Computed values

Calculations on vacancy-mediated Ru diffusion in Mo (#229) (occupying the Mo lattice site, associated with a missing Mo atom) with RPBE on r2SCAN geometries (remark: the same calculation in r2SCAN missed its lab check on differences between solutes) yield an activation energy for diffusion including vacancy formation, thermal equilibrium vacancies of 3.51 eV and a diffusion activation energy at constant vacancy concentration of 0.72 eV.
With r2SCAN+SOC, we obtain for fluorite-type PtSn2 (Fm-3m) (r2SCAN structure) a ρ₀λ product (constant mean free path approximation) of 15.5 ×10⁻¹⁶ Ω m².
Calculations on an O atom (bonded to 2 In, 1 Ga and 1 Zn at 1.82 to 2.54 Å) in a-InGaZnO$_{4}$ (low density, 4.75 g/cc) (pristine structure from quench run 4) with HSE06 on r2SCAN geometries (remark: such values missed their lab check; a learned potential made the glass) yield a ¹⁷O QCC (C_Q) of 4.55 MHz.
With r2SCAN+rVV10, we obtain for the reaction AsH3(g) → AsH2* + H* (dissociative adsorption) at the two atoms of one dimer (bare Ge and bare Ge) on clean Si(001) 2×1 (surface cell area 2.36 nm²) (remark: not checked against measurements; the adsorbed state is at another site) a ΔE$_{ads}$ before reaction (negative if bound) of -0.98 eV.
With r2SCAN+rVV10, we obtain for AlMe3 adsorbed on Si(111), with one OH on each top Si atom (adsorbed as the whole molecule, 0.87 per square nanometre) (remark: not checked against measurements; an idealized termination; counts from the monomer, though the vapour can be largely dimers) an energy of adsorption, negative when adsorption is favorable of -1.17 eV.
With r2SCAN+rVV10, we obtain for a rearranged form of amorphous SiO2 with F, after adsorbing 4.1 HF per nm² (1.45 nm² cell) (remark: a rebuilt layer, which a real surface needn't reach; from a provisional projection; one patch of a glass that a learned potential made) a mean H-O ICOHP for added hydrogen bonded to 1 O of -9.25 eV and an ICOBI_avg (H–O) for added H with 1 H–O bonds of 0.75.
Calculations on the aqueous cleavage of the Si-O bond of Si(OH)3-OSiH3 (a cluster model of SiO2) by HO2⁻ (keeping its O-O bond) (3 further explicit waters, etchant at 1 mol/L, associative path) with ωB97M-V/SMD//B3LYP-D4 (remark: this method missed its lab check) yield a Gibbs energy of activation at 25 °C taken as the largest increase from the reactants or any preceding minimum of 66.1 kJ mol⁻¹, a log10 of the reaction rate per bond in 1/s from the Eyring equation at 25 °C with 1 M etchant of 1.2 and a log10 of the dilute-limit bimolecular TST rate constant per bond in M⁻¹ s⁻¹ at 25 °C of 4.4.
Calculations on CH$_{3}$NCH* on Si-terminated NbSi$_{2}$(10$\bar{1}$2) with r2SCAN+rVV10//rev-vdW-DF2 (remark: the same calculation in rev-vdW-DF2 missed its lab check) yield a formation energy w.r.t. CH$_{4}$(g) + NH$_{3}$(g) + H$_{2}$(g) of 1.93 eV.
Calculations on an intermediate local minimum on the gas-phase silylation path from RhCl(PF₃)₂ + SiH₂Cl₂ to Rh(SiHCl₂)(PF₃)₂ + HCl (singlet, whose only reacting bonds are the old Rh-Cl and the new Rh-Si) with ωB97X-D3(BJ) yield a distance between the H and Cl atoms that become bonded in the reaction of 3.83 Å and a H–Cl Mayer BO (bond made in the reaction) of 0.04.
Calculations on a Rh dopant on a Zn site (RhZn) in zincite (ZnO) with DD-RSH-CAM (remark: a charge may not be stable) yield a 0–0 transition energy for electron capture starting from charge state +1 of 2.06 eV, a structural relaxation energy after a defect of charge +1 captures an electron of 0.80 eV, an average vibrational quantum for electron capture by a centre of charge +1 of 70 meV, a Huang–Rhys factor (lower bound) for electron capture in the +1 charge state of 11.5, a classical electron capture barrier ΔE$_{b}$ (initial charge +1) of 0.49 eV and an emission peak energy for radiative electron capture in charge state +1 of 1.26 eV.
With B2GP-PLYP-D3(BJ)//ωB97X-D3(BJ), we obtain for the gas-phase dissociative electron attachment e⁻ + CHClI → CHI⁻ + Cl (remark: not checked against measurements) a reaction threshold energy from thermochemistry at 0 K of 2.01 eV.
With r2SCAN+rVV10, we obtain for an inhibitor layer of octylphosphonic acid (bound by OctPO3H2 + NH2* → PC8H18O3* + NH3) on non-crystalline Si$_{3}$N$_{4}$ with 4.3 surface NH$_{2}$ and 4.3 surface NH per square nanometer (1.16 nm² surface unit cell) (remark: this method missed its lab check on layers' densities and losses; one patch of a glass that a learned potential made; the slab has a lower form) a saturation coverage, until sites run out or further molecules gain over 1.0 eV less than the first of 4.3 molecules per nm².
Calculations on gaseous ZnH(SiMe3)⁺ (doublet, cation of: hydrido(trimethylsilyl)zinc) with ωB97X-D3(BJ) yield a central atom–ligand distance d(Zn–H) of 1.547 Å, a zinc–silicon distance of 2.611 Å and a H–Zn–Si angle of 180 deg.
Calculations on the gas-phase reaction MoH2Cp2 → MoH2Cp + Cp with rev-vdW-DF2//PBE0-D3(BJ) (remark: not checked against measurements; a ground state's spin is unsure) yield a Δ$_{r}$H(298 K) of 517.2 kJ mol⁻¹.
Calculations on the etch reaction ScF3(s) + 3 Hacac(g) → Sc(acac)3(g) + 3 HF(g) of bulk ScF3 (Pm-3m) with HSE06-D3(BJ)//r2SCAN+rVV10 (remark: only r2SCAN+rVV10 has a lab check's verdict) yield an overall reaction energy, normalised to the number of atoms removed of 2.37 eV.
With r2SCAN+rVV10, we obtain for a 4-layer stack of BN in Ab Bc Ab Bc stacking (anions in capital letters, lowest plane first, gate-doped equally from both sides, carrier distribution at 300 K, atoms not allowed to move, steps give the vacuum over the slab relative to that under it, both extrapolated to the plane equidistant from the topmost and bottommost atoms) (remark: this method missed its lab check) an electrostatic potential step at p = 3×10¹³ cm⁻² of 15.0 mV, an electrostatic potential step at p = 1×10¹³ cm⁻² of 42.5 mV, an electrostatic potential step at p = 0.3×10¹³ cm⁻² of 80.5 mV and a potential step ΔV at zero doping of 115.8 mV.
With PBEsol ΔSCF on r2SCAN+rVV10 geometries, we obtain for an Al atom (bonded to 3 Br, and to 3 O of the surface) of intact adsorbed AlBr3 on hydroxylated alpha-phase Al$_{2}$O$_{3}$ (0001) with 15.3 × 10¹⁴ bridging OH groups per cm² (areal coverage of 0.73 per square nanometer) (remark: not checked against measurements) an Al 2p3/2 BE shift from Al with 3 bonded Br neighbors in AlBr$_{3}$ vapor of -3.55 eV.
With PBE0-D3(BJ)//ωB97X-D3(BJ), we obtain for the gas-phase dissociative ionization e⁻ + MoCp(NH2) → MoCp + NH2⁺ + 2 e⁻ (remark: not checked against measurements) a reaction threshold energy from thermochemistry at 0 K of 15.27 eV.
Calculations on gaseous ClF4 (name: chlorine tetrafluoride) with ωB97M-V//ωB97X-D3(BJ) (remark: not checked against measurements) yield a first vertical ionization energy of 12.65 eV, an IP_ad of 10.97 eV, a vertical electron affinity EA_v of 3.84 eV, an adiabatic electron affinity EA_ad of 5.29 eV and an anion vertical electron detachment energy (VEDE) of 6.21 eV.
Calculations on the gas-phase dissociative electron attachment e⁻ + Si(CH2tBu)Cl3 → Si(CH2tBu)Cl2 + Cl⁻ with ωB97M-V//ωB97X-D3(BJ) (remark: not checked against measurements) yield a reaction threshold energy from thermochemistry at 0 K of 1.24 eV.
With r2SCAN+rVV10 with PBEsol's Born charges and ε∞, we obtain for a periodic stack of TiO$_{2}$ and SnO$_{2}$ (001) layers sharing one rutile lattice (3 and 3 cation planes in turn, stress-free, space group Amm2, the ideal rutile cell's axes a ≤ b, single domain at 0 K and fixed strain) (remark: this method missed its lab check; the cell is polar, so this may be a frozen ferroelectric's response; undoped rutile TiO2 comes out much too soft) an average total (electronic + ionic) dielectric constant of 59.6, a static permittivity ε$_{⊥}$ perpendicular to the layers of 24.7, a static ε$_{r}$ (E ∥ a) of 77.1, a static dielectric tensor component ε$_{bb}$ of 77.1 and a static permittivity parallel to the c axis of 24.7.
With ωB97M-V//ωB97X-D3(BJ), we obtain for the gas-phase dissociative electron attachment e⁻ + BH2(SMe) → BH(SMe) + H⁻ (remark: not checked against measurements) a reaction threshold energy from thermochemistry at 0 K of 3.69 eV.
Calculations on gaseous IrCp(PH3) (name: (cyclopentadienyl)(phosphine)iridium) with B2GP-PLYP-D3(BJ)//ωB97X-D3(BJ) (remark: the singlet is spin-contaminated, so the true gap is probably about twice this) yield a ΔE$_{elec}$(singlet − triplet) of 0.17 eV.
Calculations on the reaction Cd* + 2 F* + 2 Hhfac(g) → Cd vacancy + Cd(hfac)2(g) + 2 HF(g) at a top Cd atom (originally bonded to 7 F) on (111) CdF$_{2}$ surface (surface unit cell of 1.50 nm²) with RPBE//r2SCAN+rVV10 (remark: r2SCAN+rVV10 missed its lab check on which materials etch) yield an overall reaction energy, normalised to the number of atoms removed of 1.79 eV.
Calculations on Os on W's site in free-standing monolayer 2H-WSe2 with rev-vdW-DF2 (remark: such values missed their lab check) yield a double donor level (1+/2+) above E$_{v}$ of -0.23 eV, a double donor level (1+/2+) below E$_{c}$ of 1.83 eV, a vacuum-referenced (+2/+1) charge transition level of -5.55 eV, a donor level (0/1+) above E$_{v}$ of 0.46 eV, a donor level (0/1+) below E$_{c}$ of 1.14 eV and a vacuum-referenced (+1/0) charge transition level of -4.85 eV.
Calculations on the Hf + Cl dissociation channel of the isolated HfCl molecule with PBE0-D3(BJ)//ωB97X-D3(BJ) (remark: not checked against measurements; an atom's spin-orbit lowering may be too small) yield a bond dissociation energy D_0 of 5.04 eV.
Calculations on B trapped at a vacancy of Ti in Ti2AlC (P63/mmc) (B next to 3 C) with DFT (r2SCAN) yield a B LVM energy (lowest of 3 modes, fixed host) of 61 meV, a second-lowest of the three local vibrational mode energies of B (host atoms fixed) of 79 meV and a highest B vibrational frequency ħω in the rigid-lattice approximation of 79 meV.
Calculations on Cu on the Sc sublattice at the Σ3 (112)[1$\bar{1}$0] symmetric tilt GB of Cu3Au-structured Al$_{3}$Sc (solute concentration at the boundary of 1 atom/1.64 nm²) with RPBE (remark: not checked against measurements; the solute relaxes over 1 Å off that site) yield a segregation energy at the most stable site, relative to a substitutional site in bulk Al$_{3}$Sc (negative = favorable segregation) of -1.25 eV.
With RPBE//rev-vdW-DF2, we obtain for dissociation of adsorbed Al(Me-amd)(CH$_{3}$)$_{2}$ into adsorbed Al(CH$_{3}$)$_{2}$ and adsorbed Me-amd on the Al/Ni-terminated (110) surface of NiAl (Me-amd: N,N'-dimethylacetamidinate) (remark: the reactant is unbound in this method, so this means little) an activation barrier relative to the adsorbed reactant of 0.30 eV.
Calculations on Rh$_{3}$Te$_{8}$ (rhodium telluride) (#148) (structure optimized with r2SCAN) with HSE06 + Boltzmann transport with a constant mean free path (remark: the same calculation in r2SCAN missed its lab check; without dispersion, so weakly bound layers or chains may lie too far apart; so anisotropic that a polycrystal's value can lie far from the mean) yield a Hall carrier concentration n$_{H}$ at 295 K (from the magnitude of the mean R$_{H}$) of 0.392 ×10²² cm⁻³ and a μ$_{Hall}$/ℓ (T = 295 K, MFP ℓ in nm) of 3.99 cm² V⁻¹ s⁻¹.
With PBE0-D3(BJ), we obtain for gaseous AlF3(PH3) a d(Al-F), centre to ligand of 1.652 Å, a d(Al-P), centre to ligand of 2.490 Å, an intrinsic atomic orbital charge on the central Al of 1.55 e and a QTAIM charge on the central Al of 2.54 e.
Calculations on C/C54-TiSi$_{2}$(111) (Si-terminated, 13.2 preadsorbed Si/nm²) (1.36 nm² surface supercell) with RPBE//rev-vdW-DF2 (remark: the same calculation in rev-vdW-DF2 missed its lab check on clean surfaces; the surface itself rearranges; the search may have missed a lower arrangement of the layer) yield a change in adsorption energy relative to the clean surface (positive = weaker binding) of -0.03 eV.